Crystal  Case  Theory  Remark  Energy required to remove the Cl atom to a free neutral atom at fixed defect charge 0 [eV]  Energy released on capture of an isolated chlorine atom from vacuum (EF − EV = 0 in 4H-SiC) [eV]  Binding energy relative to an isolated Cl atom with the Fermi level at midgap of 4H-SiC (positive = bound) [eV]  Energy released on binding a free Cl atom with the Fermi level at the bottom of the 4H-SiC conduction band [eV]
undercoordinated Si site (three C neighbors, one dangling bond) to which Cl has been added near the boundary between SiO2 and the polar planes of 4H-SiC (model 2)  0.8 Å into the 4H-SiC from interface 1, the Si face, (0001), of 4H-SiC against SiO2  r²SCAN  one site in one model; the site was built around H, so may be tight; a lower structure may be missing; not checked against measurements  2.77  1.50  2.77  2.68